First-principles data

| Crystal | Symmetry | System | Theory | Remark | Result |
|---|---|---|---|---|---|
| BaAgZn₂ | R3m, rhombohedral | (112̄0)-oriented surface, slab thickness = 6.7 Å | HISS | - | density of states within about 0.2 eV of the Fermi level 0.410 states/eV per atom |
| Ga₇P₆As | R3, rhombohedral | neutral Ga vacancy defect (site 1 of 3), 28-atom simulation cell | HSE | - | calculated widest gap near the Fermi level 1.423 eV; calculated gap between filled and empty levels 0.313 eV; net spin moment of the cell 3 μB; largest spin moment on one atom 0.368 μB |
| Sr₂Pt₃Zn₆ | P6̄2m, hexagonal | - | PET-OMat-S (machine-learned potential) | - | formation energy -0.52 eV/atom |
| HfTi₄MoN₆ | C2/m, monoclinic | neutral O interstitial defect, vs. pure elements, 36 atoms/cell | r²SCAN | - | formation energy 0.70 eV |
| V₆Cr₇ | R3̄m, rhombohedral | substitutional Zr on the vanadium site (15-fold site), 1/24 substitution | HSE | - | density of states within about 0.4 eV of the Fermi level 0.622 states/eV per atom |
| CsPbBiCl₆ | P312, trigonal | (112̄0)-oriented surface, slab thickness = 7.3 Å | HSE | - | surface energy 0.11 J/m2 |
| PbO | P4/nmm, tetragonal | substitutional Ta on the Pb site, x_Ta = 12.5% | HSE | - | calculated gap between filled and empty levels 0.000 eV |
| Hf₄TaSb₄ | I4/m, tetragonal | - | PET-MAD-S 1.6 (machine-learned potential) | - | elastic constant C44 38.87 GPa; highest zone-centre vibration of the computed cell 177.3 cm⁻¹; energy of mixing from Hf5Sb4 and Ta5Sb4 in the I4/m structure -57.81 meV/atom; Poisson's ratio (Hill average) 0.237 |
| Sr₃CaPt₂Pd | R3m, rhombohedral | - | r²SCAN | - | bulk modulus 48 GPa |
| Mg₂Zn₃S₅ | I4̄m2, tetragonal | (100)-oriented surface, slab thickness = 7.7 Å | HISS | - | electron affinity 3.00 eV |
| Na₂NbVS₄ | P6̄m2, hexagonal | neutral S vacancy defect (6-fold site), vs. pure elements, 32 atoms/cell | HSE | doubtful: it includes the strain energy of another functional's geometry | formation energy 4.07 eV |
| W₂B | I4/mcm, tetragonal | substitutional Al on the W site, 1/16 substitution | HSE | - | substitution energy 0.31 eV |